First-principles data

## Sc₂Rh₄ZnSn (R-3m, No. 166)
rev-vdW-DF2 results
density of states within about 0.4 eV of the Fermi energy: 0.339 states/eV per atom

## TaMo2CN2 (P-6m2), neutral Ta vacancy, 24-atom cell
HSE06 results
density of states within about 0.4 eV of the Fermi energy: 0.233 states/eV per atom

## Sc₅Sn₃ (P6₃/mcm, No. 193), neutral missing scandium atom (15-fold site), 32-atom cell
HSE06 results
density of states within about 0.4 eV of the Fermi energy: 0.560 states/eV per atom

## PdNiSn₄ (P2₁/c, No. 14)
r2SCAN+rVV10 results
density of states within about 0.4 eV of the Fermi energy: 0.347 states/eV per atom

## PdAu4Al (Amm2), Cd substituting for Pd, 1 in 6
r2SCAN+rVV10 results
density of states within about 0.4 eV of the Fermi energy: 0.324 states/eV per atom

## V₅Sn (Cmmm, No. 65)
mBEEF results
density of states within about 0.4 eV of the Fermi energy: 0.913 states/eV per atom

## Ni₂AgCuAl₆ (P3m1, No. 156), neutral missing aluminum atom (next to 1 Ag, 6 Al and 4 Ni), 40-atom cell
PBEsol results
density of states within about 0.4 eV of the Fermi energy: 0.225 states/eV per atom

## HfTa₄Nb₂C₇ (C2/m, No. 12)
r2SCAN-L results
density of states within about 0.4 eV of the Fermi energy: 0.311 states/eV per atom

## Ir₃NiB₃ (R-3, No. 148)
PBEsol results
density of states within about 0.4 eV of the Fermi energy: 0.359 states/eV per atom
Hill-averaged shear modulus GH: 79.88 GPa
Hill-averaged Young's modulus: 218.1 GPa
stiffness matrix element C11: 398.1 GPa
stiffness matrix element C12: 251.6 GPa
stiffness matrix element C13: 204.8 GPa

## Pd2Ni2AgIn5 (P3m1), neutral Ni vacancy (site 2 of 2), 30-atom cell
r2SCAN+rVV10 results
density of states within about 0.4 eV of the Fermi energy: 0.400 states/eV per atom

## LiTcF₆ (Fm-3m, No. 225), neutral hydrogen interstitial, 32-atom cell
r2SCAN-L results
density of states within about 0.4 eV of the Fermi energy: 0.977 states/eV per atom

## Ta₄Cr₃C₇ (R3, No. 146), carbon-site fluorine (site 3 of 3), 7.14% F
HSE12 results
density of states within about 0.4 eV of the Fermi energy: 0.151 states/eV per atom
spin polarization P close to the Fermi level: -21.24 %
total spin magnetic moment of the cell: 14.86 μ_B
largest atomic spin magnetic moment: 2.627 μ_B

## Ca₅TaN₄F₂ (Amm2, No. 38), neutral missing nitrogen atom (5-fold site), 36-atom cell
HSE06 results
remark: doubtful: a missing or small moment may come from starting with too little spin, or none
density of states within about 0.4 eV of the Fermi energy: 0.134 states/eV per atom

## Ti₃Zn₃N (Fd-3m, No. 227), titanium-site zirconium, 1 in 12
r2SCAN+SOC results
density of states within about 0.4 eV of the Fermi energy: 0.685 states/eV per atom

## Ti₃NTe (Cmcm, No. 63), neutral missing titanium atom (site 1 of 2), 30-atom cell
HSEsol results
density of states within about 0.4 eV of the Fermi energy: 0.514 states/eV per atom

## Ti2IrRhNi2Al2 (P-4m2), Nb substituting for Ti, 1 in 8
PBEsol results
density of states within about 0.4 eV of the Fermi energy: 0.826 states/eV per atom

## CaTi₂O₄ (Cmcm, No. 63), titanium-site rhenium, 1 in 12
r2SCAN+D3(BJ)+SOC results
density of states within about 0.4 eV of the Fermi energy: 0.384 states/eV per atom

## Ge₄Si₁₁C (Cm, No. 8), neutral missing silicon atom (site 2 of 11), 32-atom cell
HSE06 results
density of states within about 0.4 eV of the Fermi energy: 0.112 states/eV per atom

## bcc Ta
rev-vdW-DF2 results
density of states within about 0.4 eV of the Fermi energy: 1.312 states/eV per atom

## Mg₃Pd₄Sb (R-3m, No. 166), neutral missing antimony atom, 32-atom cell
HSE03 results
density of states within about 0.4 eV of the Fermi energy: 0.313 states/eV per atom

## Ru₃Co₂Al₅ (P2/m, No. 10)
PBEsol results
density of states within about 0.4 eV of the Fermi energy: 0.693 states/eV per atom

## ScNi₉In₂ (C2/m, No. 12)
HSEsol results
remark: doubtful: the run may have ended in a false, metastable or unconverged electronic or spin state
density of states within about 0.4 eV of the Fermi energy: 0.317 states/eV per atom
spin polarization P close to the Fermi level: -12.29 %
largest atomic spin magnetic moment: 1.008 μ_B

## Cu₅Hg₂Al (Fmmm, No. 69)
PBEsol results
density of states within about 0.4 eV of the Fermi energy: 0.246 states/eV per atom

## La₅CoAu₂ (Pbam, No. 55)
PBEsol results
density of states within about 0.4 eV of the Fermi energy: 1.076 states/eV per atom

## Ca₅Ir₃O₁₂ (P-62m, No. 189), calcium-site lead (6-fold site), 1 in 10
r2SCAN+rVV10 results
density of states within about 0.4 eV of the Fermi energy: 0.469 states/eV per atom

## Ca₄LaSe₅ (I4/mmm, No. 139)
r2SCAN+SOC results
density of states within about 0.4 eV of the Fermi energy: 0.189 states/eV per atom

## CaCuF₆ (R-3, No. 148), neutral missing calcium atom, 32-atom cell
PBEsol results
density of states within about 0.4 eV of the Fermi energy: 0.530 states/eV per atom
spin polarization P close to the Fermi level: 29.97 %
total spin magnetic moment of the cell: 2 μ_B
largest atomic spin magnetic moment: 0.472 μ_B

## CaY₂SnN (P4/mmm, No. 123), neutral native nitrogen interstitial, 30-atom cell
PBEsol results
density of states within about 0.4 eV of the Fermi energy: 0.367 states/eV per atom

## TiTaWRu (P4mm, No. 99), neutral missing tungsten atom, 32-atom cell
vdW-DF3-opt2 results
density of states within about 0.4 eV of the Fermi energy: 0.691 states/eV per atom

## inverse perovskite Sc₃InN, indium-site palladium, 25% Pd
r²SCAN results
density of states within about 0.4 eV of the Fermi energy: 0.450 states/eV per atom

## Sc₂CoAl₃ (P6₃/mmc, No. 194)
HSE06 results
density of states within about 0.4 eV of the Fermi energy: 0.370 states/eV per atom

## tetragonal Ta₅Si₃
r2SCAN+rVV10+SOC results
density of states within about 0.4 eV of the Fermi energy: 0.345 states/eV per atom